Computed values

Within PBE+D3(BJ), 3R-MoSSe (R3m) is found to have a ρ of 6.258 g/cm³, a mean nearest-neighbour distance of 2.444 Å, an a-axis lattice constant of 3.216 Å, a lattice parameter c of 18.39 Å and an average distance from the Mo site to its 6 nearest neighbors of 2.464 Å.
Hf4Sn2CN (P-3m1) was studied in PBEsol, where its ρ equals 12.20 g/cm³, its mean nearest-neighbour distance equals 2.443 Å, its a-axis lattice constant equals 3.269 Å, its lattice parameter c equals 14.38 Å and its average distance from the Hf site to its 3 nearest neighbors equals 2.252 Å.
ordered Sn0.8125Si0.1875 (P3m1) was studied in PBEsol, where its ρ equals 5.312 g/cm³, its mean nearest-neighbour distance equals 2.716 Å, its a-axis lattice constant equals 4.468 Å, its lattice parameter c equals 29.43 Å and its average distance from the Sn site to its 4 nearest neighbors equals 2.773 Å.
As measured, Pt (fcc, Fm-3m) has a density of 21.4 g/cm³ (293 K). hcp Pt (P63/mmc) was studied in PBE, where its ρ equals 20.66 g/cm³, its mean nearest-neighbour distance equals 2.758 Å, its a-axis lattice constant equals 2.758 Å, its lattice parameter c equals 4.762 Å and its average distance from the Pt site to its 12 nearest neighbors equals 2.811 Å.
Within PBEsol, K2LiBiI6 (Fm-3m) is found to have a ρ of 4.252 g/cm³, a mean nearest-neighbour distance of 3.155 Å, an a-axis lattice constant of 11.81 Å and an average distance from the Li site to its 6 nearest neighbors of 2.881 Å.
Within PBEsol, BaZrTe3 (P63/mmc) is found to have a ρ of 6.183 g/cm³, a mean nearest-neighbour distance of 3.065 Å, an a-axis lattice constant of 7.642 Å, a lattice parameter c of 6.492 Å and an average distance from the Te site to its 2 nearest neighbors of 2.874 Å.
ScGe2SbSe5 (P3m1) was studied in rev-vdW-DF2, where its ρ equals 5.432 g/cm³, its mean nearest-neighbour distance equals 2.736 Å, its a-axis lattice constant equals 3.954 Å, its lattice parameter c equals 15.96 Å and its Se-site bond distance averaged over the first neighbor shell equals 2.820 Å.
TiRuSi2 (P4/mmm) was studied in PBE, where its ρ equals 6.210 g/cm³, its mean nearest-neighbour distance equals 2.660 Å, its a-axis lattice constant equals 3.885 Å, its lattice parameter c equals 3.633 Å and its average distance from the Ru site to its 12 nearest neighbors equals 2.689 Å.
MnFePd2 (I-4m2) was studied in PBE, where its ρ equals 9.371 g/cm³, its mean nearest-neighbour distance equals 2.663 Å, its a-axis lattice constant equals 3.766 Å and its average distance from the Pd site to its 12 nearest neighbors equals 2.729 Å.
Within LDA, Pb2ZrSnO6 (P4/mmm) is found to have a ρ of 8.813 g/cm³, a mean nearest-neighbour distance of 2.194 Å, an a-axis lattice constant of 4.093 Å, a lattice parameter c of 8.102 Å and an average distance from the Sn site to its 6 nearest neighbors of 2.030 Å.
WVCN (P2/m) was studied in r2SCAN, where its ρ equals 11.41 g/cm³, its mean nearest-neighbour distance equals 2.109 Å, its a-axis lattice constant equals 4.936 Å, its b-axis length equals 2.863 Å, its lattice parameter c equals 5.372 Å and its β angle of the conventional unit cell equals 90.04 °.
In the lab, Sn (white, tetragonal, I41/amd) shows a density of 7.31 g/cm³ (298 K). elemental tin (R-3) was studied in PBE, where its ρ equals 6.130 g/cm³, its mean nearest-neighbour distance equals 2.904 Å, its a-axis lattice constant equals 11.51 Å, its lattice parameter c equals 6.728 Å and its minimum distance from Sn to any other atom equals 2.904 Å.
Within PBEsol, CoAl7 (Pmmm) is found to have a ρ of 3.485 g/cm³, a mean nearest-neighbour distance of 2.632 Å, an a-axis lattice constant of 2.809 Å, a b-axis length of 3.793 Å, a lattice parameter c of 11.08 Å and an average distance from the Co site to its 12 nearest neighbors of 2.676 Å.
Within PBEsol, ordered Zn0.5Cd0.5Se (P3m1) is found to have a ρ of 5.541 g/cm³, a mean nearest-neighbour distance of 2.491 Å, an a-axis lattice constant of 4.124 Å, a lattice parameter c of 6.830 Å and an average distance from the Zn site to its 4 nearest neighbors of 2.479 Å.
RbGaO2 (Fd-3m) (biaxial ε∥ = +2%, (001) plane) was studied in PBEsol, where its ρ equals 4.232 g/cm³, its mean nearest-neighbour distance equals 2.207 Å, its shortest bond length from Rb to its first coordination sphere equals 3.384 Å and its first-shell Rb bond distance (max.) equals 3.629 Å.
Within r2SCAN, HfSnO4 (P4/mmm) is found to have a ρ of 9.259 g/cm³, a mean nearest-neighbour distance of 2.189 Å, an a-axis lattice constant of 3.578 Å, a lattice parameter c of 5.060 Å and an average distance from the Sn site to its 8 nearest neighbors of 2.194 Å.